Calculations on CuMnCl4 (C2/c) with r²SCAN yield a formation energy of -1.17 eV/atom.
Calculations on Cs3BiTe3 (Cmc21) with GGA-PBE yield a formation energy of -0.78 eV/atom.
With r²SCAN, we obtain for NaLuF4 (P1) a formation energy of -3.95 eV/atom.
With r2SCAN+rVV10, we obtain for Cs2NbBr6 (I4/mmm) a formation energy of -1.59 eV/atom.
Calculations on CeOs4B4 (P42/n) with GGA-PBE yield a formation energy of -0.41 eV/atom.
Calculations on CoVO(PO4) (C2/c) with r2SCAN+rVV10 yield a formation energy of -2.26 eV/atom.
With GGA-PBE, we obtain for cesium heptafluorotungstate(VI) (R3m) a formation energy of -2.80 eV/atom.
With r2SCAN+U, we obtain for KTi2F7 (Fmmm) a formation energy of -3.51 eV/atom.
With r2SCAN+rVV10, we obtain for Cu2TeS3 (Cm) a formation energy of -0.15 eV/atom.
Calculations on LiCoFeF6 (P321) with r2SCAN+U yield a formation energy of -2.68 eV/atom.
With r²SCAN, we obtain for Mn2Ni4GaGe (C2/m) a formation energy of -0.35 eV/atom.
Calculations on CaMn3CoB (P6/mmm) with r²SCAN yield a formation energy of -0.02 eV/atom.
With GGA-PBE, we obtain for half-Heusler ZrCoSb (F-43m) a formation energy of -0.76 eV/atom.
With r2SCAN+U, we obtain for CoTiAs2O6 (P42/n) a formation energy of -1.86 eV/atom.
Calculations on MnBe2 (P6_3/mmc) (no spin) with r²SCAN yield a formation energy of -0.10 eV/atom.
Calculations on monoclinic K2TeBr6 (P21/c) with r2SCAN+rVV10 yield a formation energy of -1.16 eV/atom.